| Formula | System | Functional | Remark | Vibrational frequency in the harmonic approximation [cm^-1] | Harmonic frequency ω of the deuterated analog (D for H) [cm^-1] |
|---|---|---|---|---|---|
| H/Si(110) (H-capped everywhere but the reacting site) | band of the umbrella of CH3 bonded to Si (one mode per cell) at the reacting site after the step SiH3CH3(g) → SiH2CH3* + H* (at two bonded surface atoms (bare Si and bare Si)), 1.3 nm² cell | r2SCAN+rVV10 | the product may have lower forms | 1262 | 991 |